| Compound | Space group | System | Method | Density of states within about 0.4 eV of the Fermi energy [states/eV per atom] |
|---|---|---|---|---|
| Sn$_2$Ge$_5$ | P1 | neutral missing tin atom (V$_\text{Sn}$) (site 2 of 4), supercell of 28 atoms | HSE06 hybrid DFT | 0.202 |